4H-SiC:Al ([Al] = 10^20.15 cm⁻³, growth temperature 2200 °C, anion share 1); HSE06 defect energies in mass action; decimal logarithm of the hole number density per cubic centimetre 19.14; base-10 logarithm of the compensating charge per cubic centimeter 17.12; chemical potential excess over saturation -0.142 eV